Simulation summary

- MoWO6 (P4mm): PBEsol theoretical density 5.596 g/cc, mean nearest-neighbour distance 1.817 Å, a 5.304 Å, c-axis lattice parameter 3.963 Å, average distance between W and its 6 nearest neighbours 1.927 Å, average distance between Mo and its 6 nearest neighbours 1.921 Å
- In2GaAl3Sb2As4 (Cm): r2SCAN theoretical density 4.792 g/cc, mean nearest-neighbour distance 2.519 Å, a 13.98 Å, lattice constant b 4.230 Å, c-axis lattice parameter 11.97 Å, β angle of the conventional unit cell 115.3 °
- CsTlO (P-1): r2SCAN theoretical density 6.843 g/cc, mean nearest-neighbour distance 2.542 Å, average distance between Cs and its 3 nearest neighbours 2.991 Å
- CuAu-ordered AlGaN<sub>2</sub> (#115): PBEsol theoretical density 4.744 g/cc, mean nearest-neighbour distance 1.908 Å, average distance between Ga and its 4 nearest neighbours 1.947 Å, average distance between Al and its 4 nearest neighbours 1.895 Å
- MgZn<sub>4</sub>CdO<sub>6</sub> (#5): PBEsol theoretical density 5.476 g/cc, mean nearest-neighbour distance 1.988 Å, a 10.37 Å, lattice constant b 4.633 Å, c-axis lattice parameter 6.573 Å, β angle of the conventional unit cell 108.3 °
- K<sub>3</sub>AgCrSeO<sub>8</sub> (#156): PBE theoretical density 3.370 g/cc, mean nearest-neighbour distance 1.947 Å, a 5.981 Å, c-axis lattice parameter 7.701 Å, average distance between Cr and its 4 nearest neighbours 1.663 Å, average distance between Se and its 4 nearest neighbours 1.683 Å
- AsP (#160): PBE+D3(BJ) theoretical density 4.815 g/cc, mean nearest-neighbour distance 2.426 Å, average distance between As and its 3 nearest neighbours 2.426 Å, average distance between P and its 3 nearest neighbours 2.426 Å
- Ga2Sb2SeSTe4 (Imm2): PBEsol theoretical density 6.402 g/cc, mean nearest-neighbour distance 2.855 Å, a 4.097 Å, lattice constant b 5.982 Å, c-axis lattice parameter 21.26 Å, average distance between Se and its 6 nearest neighbours 3.053 Å
- Sr3ZrTiRuO9 (P3m1): PBEsol theoretical density 5.721 g/cc, mean nearest-neighbour distance 2.118 Å, a 5.610 Å, c-axis lattice parameter 6.891 Å, average distance between Ti and its 6 nearest neighbours 1.946 Å, average distance between Zr and its 6 nearest neighbours 2.052 Å
- NbW<sub>2</sub>ZrSi<sub>4</sub> (#6): r2SCAN theoretical density 9.035 g/cc, mean nearest-neighbour distance 2.545 Å, a 6.150 Å, lattice constant b 4.036 Å, c-axis lattice parameter 9.840 Å, β angle of the conventional unit cell 91.86 °
- Al<sub>5</sub>In<sub>3</sub>P<sub>2</sub>As<sub>2</sub>Sb<sub>4</sub> (#8): PBEsol theoretical density 4.529 g/cc, mean nearest-neighbour distance 2.518 Å, a 13.99 Å, lattice constant b 8.415 Å, c-axis lattice parameter 10.13 Å, β angle of the conventional unit cell 133.6 °
- Mg2Zn5CdO8 (P1): r2SCAN theoretical density 5.172 g/cc, mean nearest-neighbour distance 1.980 Å, a 5.261 Å, lattice constant b 6.580 Å, c-axis lattice parameter 6.586 Å, average distance between Zn and its 4 nearest neighbours 1.987 Å
- Zr<sub>3</sub>Cu<sub>2</sub>Au<sub>2</sub>Pb<sub>2</sub> (#38): PBEsol theoretical density 11.72 g/cc, mean nearest-neighbour distance 2.636 Å, a 4.165 Å, lattice constant b 12.04 Å, c-axis lattice parameter 6.827 Å, average distance between Cu and its 6 nearest neighbours 2.608 Å
- NiRuAl<sub>2</sub> (#123): PBEsol theoretical density 7.125 g/cc, mean nearest-neighbour distance 2.530 Å, average distance between Ru and its 8 nearest neighbours 2.530 Å, average distance between Ni and its 8 nearest neighbours 2.530 Å
- TaNbTe<sub>4</sub>Se<sub>4</sub> (#3): PBEsol theoretical density 7.197 g/cc, mean nearest-neighbour distance 2.700 Å, a 6.204 Å, lattice constant b 6.229 Å, c-axis lattice parameter 6.568 Å, β angle of the conventional unit cell 90.03 °
- RhSb<sub>2</sub>Se<sub>8</sub> (#2): PBEsol theoretical density 6.335 g/cc, mean nearest-neighbour distance 2.532 Å, a 6.233 Å, lattice constant b 6.267 Å, c-axis lattice parameter 6.595 Å, average distance between Rh and its 6 nearest neighbours 2.494 Å
- Sc<sub>2</sub>AsPO<sub>8</sub> (#119): PBEsol theoretical density 4.054 g/cc, mean nearest-neighbour distance 1.713 Å, a 6.674 Å, c-axis lattice parameter 5.956 Å, average distance between P and its 4 nearest neighbours 1.551 Å, average distance between As and its 4 nearest neighbours 1.699 Å
- Co<sub>2</sub>PdPt<sub>3</sub>Ni<sub>2</sub> (#38): PBEsol theoretical density 15.00 g/cc, mean nearest-neighbour distance 2.595 Å, a 2.665 Å, lattice constant b 14.43 Å, c-axis lattice parameter 5.335 Å, average distance between Pt and its 12 nearest neighbours 2.626 Å
- In6As3SbP2 (P31m): PBEsol theoretical density 5.395 g/cc, mean nearest-neighbour distance 2.602 Å, a 7.436 Å, c-axis lattice parameter 7.054 Å, average distance between Sb and its 4 nearest neighbours 2.805 Å, average distance between P and its 4 nearest neighbours 2.554 Å
- Ga<sub>3</sub>InN<sub>4</sub> (#26): PBE theoretical density 6.191 g/cc, mean nearest-neighbour distance 1.991 Å, a 3.296 Å, lattice constant b 11.50 Å, c-axis lattice parameter 5.381 Å, average distance between In and its 4 nearest neighbours 2.158 Å
- Pb<sub>4</sub>TeS<sub>2</sub>Se (#47): r2SCAN theoretical density 7.717 g/cc, mean nearest-neighbour distance 3.057 Å, a 4.369 Å, lattice constant b 6.196 Å, c-axis lattice parameter 8.740 Å, average distance between S and its 6 nearest neighbours 3.093 Å
- PbSi2Ge3 (Pmn21): r2SCAN theoretical density 5.488 g/cc, mean nearest-neighbour distance 2.432 Å, a 4.091 Å, lattice constant b 12.25 Å, c-axis lattice parameter 5.811 Å, average distance between Pb and its 4 nearest neighbours 2.671 Å
- Ga<sub>3</sub>AlP<sub>4</sub> (#38): PBEsol theoretical density 3.703 g/cc, mean nearest-neighbour distance 2.357 Å, a 3.852 Å, lattice constant b 7.702 Å, c-axis lattice parameter 10.89 Å, average distance between Ga and its 4 nearest neighbours 2.357 Å
- Y<sub>3</sub>SbAs<sub>2</sub> (#71): PBE theoretical density 5.640 g/cc, mean nearest-neighbour distance 2.922 Å, a 4.189 Å, lattice constant b 5.976 Å, c-axis lattice parameter 12.66 Å, average distance between Sb and its 6 nearest neighbours 3.044 Å